Calculated properties

Formula  Case  Functional  Remark  Result
S segregated at the Σ9 (114)[1-10] symmetric tilt grain boundary in fcc Cu  one solute atom per 1.08 nm²  r2SCAN  only its sign was checked against measurements  Δ(2γ_int) per solute atom in the Rice-Wang model, solute in the as-cleaved position (negative = embrittling) -1.37 eV; areal change in separation energy caused by the solute, with no solute rearrangement to other sites on the fracture surface -0.20 J/m^2
silver at the Σ5 (310)[001] symmetric tilt grain boundary in bcc molybdenum  one solute atom per 0.78 nm²  RPBE  only its sign in r2SCAN was checked against measurements  Rice-Wang strengthening energy per solute atom (positive = strengthening, negative = embrittling), solute in its most stable site on either fracture surface -1.86 eV